- Hf2CSn (R3m), neutral Hf vacancy (site 1 of 2), 28-atom cell, from the pure elements: PBEsol E_f 4.4 eV
- orthorhombic SnAg2S2Se (Cmc21): TM (remark: doubtful: it includes the strain energy of another functional's geometry) formation energy from the elements -0.2 eV/atom
- orthorhombic B2NP (Pmn21), (100) surface, thickness t = 7.2 Å: GW (G0W0@PBEsol) computed band gap 3.0 eV
- hexagonal GaIrFe (P-62m), (10-10) surface, thickness t = 10.3 Å: optPBE-vdW average DOS within approximately ±0.2 eV of the Fermi level 0.884 states/eV per atom, spin polarisation in the vicinity of the Fermi level -28.37 %, maximum spin magnetic moment on a single atom 2.725 μB
- tetragonal Al9Sc2Mg (P4/mmm), neutral Al_Sc defect, 48-atom supercell, referenced to the pure elements: BEEF-vdW (remark: doubtful: it includes the strain energy of another functional's geometry) E_f 2.2 eV
- rhombohedral Nb3HfCa4N8 (R-3m), neutral C_i defect, calculated in a cell of 32 atoms: PBEsol average DOS within approximately ±0.4 eV of the Fermi level 0.237 states/eV per atom
- YZnAsO (R-3m), neutral O interstitial, 32-atom cell, from the pure elements: r2SCAN E_f -2.1 eV
- hexagonal Sr3Na3As2Sb (P-62m): HSE06 mass per unit volume 3.901 g/cm^3, ⟨d_NN⟩ 3.140 Å, a 7.958 Å, unit cell dimension c 4.684 Å, average distance d_avg from As to the 9 nearest atoms 3.233 Å
- ReSi5N8 (P1), far pair: PBEsol (remark: doubtful: the reference from which the result counts may be unsound) binding energy E_b of the defect pair (negative for attraction) 0.341 eV
- Nb2PtSi2 (C2/m), neutral Pt vacancy, 30-atom cell, from the pure elements: r2SCAN E_f 1.8 eV
- trigonal Bi2Zn2Ca (P-3m1), (11-20) surface, thickness t = 9.1 Å: r2SCAN ionization potential 3.9 eV
- orthorhombic ordered CdSe0.5Te0.5 (Pmc21), Sb_Se defect, 1/8 substitution: MS-PBEl (remark: doubtful: the moment doesn't fit the electron count, so bands are partly filled on this k-mesh) total spin moment per cell 0.763 μB, maximum spin magnetic moment on a single atom 0.153 μB
- tetragonal RhSc4Mg3 (P4/mmm), (110) surface, thickness t = 9.2 Å: r2SCAN E_surf 1.2 J/m2
- tetragonal Zn2IrMg (I4/mmm), Ru_Ir defect, 1/9 substitution: r2SCAN energy of substitution 0.9 eV
- MoP2 (Cmc21), As substituting for Mo, 25% As: N12-SX average DOS within approximately ±0.4 eV of the Fermi level 0.210 states/eV per atom
- tetragonal SnAuCu (I4/mmm): AM05 average DOS within approximately ±0.4 eV of the Fermi level 0.305 states/eV per atom
- BaRuRhP2 (I-4m2), (100) surface, 7.9 Å film: PBEsol E_surf 1.5 J/m2
- monoclinic Sb4O2S2TeSe (Cm): r2SCAN+D3(BJ) bulk modulus 27 GPa
- ScGa (Cmcm), (100) surface, 4.0 Å film: r2SCAN+SOC E_surf 1.6 J/m2
- MgHfSn2 (R-3m): r2SCAN mean atomic volume 23 Å3/atom
- monoclinic NiPdY4 (C2/c): r2SCAN average DOS within approximately ±0.4 eV of the Fermi level 1.104 states/eV per atom
- tetragonal Ir4Mg2SrSi4 (I-42m), neutral Va_Mg defect, calculated in a cell of 33 atoms: mBEEF average DOS within approximately ±0.4 eV of the Fermi level 0.389 states/eV per atom
- cubic V3P (Pm-3n), Se_P defect, 1/8 substitution: GAM average DOS within approximately ±0.4 eV of the Fermi level 0.693 states/eV per atom
- Ca2RhAl3 (R-3m), neutral Rh-on-Al antisite, 24-atom cell: BLYP average DOS within approximately ±0.4 eV of the Fermi level 0.564 states/eV per atom